Task: estimate the transition-state theory on rev-vdW-DF2//r2SCAN+rVV10 result for the reaction O-WF5* + AlMe3 → O-WMeF4* + AlMe2F (ligand swap with a co-reactant; following O-H* + WF6 → O-WF5* + HF; the grafted W is bonded to one O of the surface) on α-cristobalite SiO2(101) with 4.9 single Si-OH groups per nm² (surface supercell of 1.63 nm²) (remark: not checked against measurements; a higher saddle may lie on the way; a lower path may exist).
Answer: log10(rate/s⁻¹) per free site from the gas at 1 Torr, 100 °C -1.4, log10(rate/s⁻¹) per free site from the gas at 1 Torr, 200 °C -1.4, log10(rate/s⁻¹) per free site from the gas at 1 Torr, 300 °C -1.4, log10(rate/s⁻¹) per free site from the gas at 1 Torr, 400 °C -1.4, log10[k(100 °C)/s⁻¹], starting from the adsorbed state 0.8 and log10[k(200 °C)/s⁻¹], starting from the adsorbed state 3.1

Q: What does transition-state theory on rev-vdW-DF2//r2SCAN+rVV10 give for the reaction SbH3(g) → SbH2* + H* (dissociative adsorption) at the two atoms of one dimer (bare Ge and bare Ge) on Cl-terminated Ge(001)-(2×1) except at the reaction site (surface supercell of 2.56 nm²) (remark: r2SCAN+rVV10 missed its lab check on barriers)?
A: The log10(rate/s⁻¹) per free site from the gas at 1 Torr, 300 °C is 4.4, the log10(rate/s⁻¹) per free site from the gas at 1 Torr, 400 °C is 4.1, the log10(rate/s⁻¹) per free site from the gas at 1 Torr, 500 °C is 3.8, the log10[k(300 °C)/s⁻¹], starting from the adsorbed state is 6.6, the log10[k(400 °C)/s⁻¹], starting from the adsorbed state is 7.5 and the log10[k(500 °C)/s⁻¹], starting from the adsorbed state is 8.2.

Q: What does transition-state theory on rev-vdW-DF2//r2SCAN+rVV10 give for the etch step (*N)2(*NH)SiCl + Cl2(g) → (*N)(*NH)SiCl2 + *NCl (Cl2 breaking the Si-N back bond (to *N)) on β-Si3N4(0001) surface with 6.0 NH2 groups and 6.0 NH groups per nm² (in-plane cell area of 1.50 nm²) (remark: r2SCAN+rVV10 missed its lab check on barriers; a lower path may exist)?
A: The log10(r/s⁻¹) for barrier crossing per vacant site from the gas at 1 Torr and 250 °C is -26.6, the log10(r/s⁻¹) for barrier crossing per vacant site from the gas at 1 Torr and 600 °C is -15.2, the log base 10 of the per-second reaction rate constant of the adsorbed species at 25 °C is -49.2, the log base 10 of the per-second reaction rate constant of the adsorbed species at 250 °C is -22.9 and the log base 10 of the per-second reaction rate constant of the adsorbed species at 600 °C is -8.9.

Q: What does transition-state theory on RPBE//r2SCAN+rVV10 give for the etch step H(g) → H (on the site's own Si), with the surface's Si-Si (the named bond) parted (the first reaction of H• near the Si-Si back bond of (*Si)2SiCl2; once the site has reacted with 1 Cl2) on Si(111), with one Cl on each top Si atom (1.15 nm² cell) (remark: r2SCAN+rVV10 missed its lab check on barriers; an adsorbed atom starts beneath the surface; another bond may react more easily; includes the strain of a crowded layer; semilocal DFT tends to lower or remove radicals' barriers)?
A: The log10(rate/s⁻¹) per free site, from the gas at 1 Torr and 25 °C is -1.6, the log10(rate/s⁻¹) per free site, from the gas at 1 Torr and 250 °C is 1.4 and the log10(rate/s⁻¹) per free site, from the gas at 1 Torr and 600 °C is 3.0.

Task: estimate the transition-state theory on rev-vdW-DF2//r2SCAN+rVV10 result for the reaction O-H* + ZnEt2 → O-ZnEt* + C2H6 (first ligand exchange) on amorphous HfO2 surface bearing 6.7 OH groups per nm² (surface supercell of 1.19 nm²) (remark: r2SCAN+rVV10 missed its lab check on barriers; one patch of a glass that a learned potential made).
Answer: log10(rate/s⁻¹) per free site from the gas at 1 Torr, 100 °C 2.9, log10(rate/s⁻¹) per free site from the gas at 1 Torr, 200 °C 2.2, log10(rate/s⁻¹) per free site from the gas at 1 Torr, 300 °C 1.8, log10(rate/s⁻¹) per free site from the gas at 1 Torr, 400 °C 1.6, log10[k(100 °C)/s⁻¹], starting from the adsorbed state 6.2 and log10[k(200 °C)/s⁻¹], starting from the adsorbed state 7.5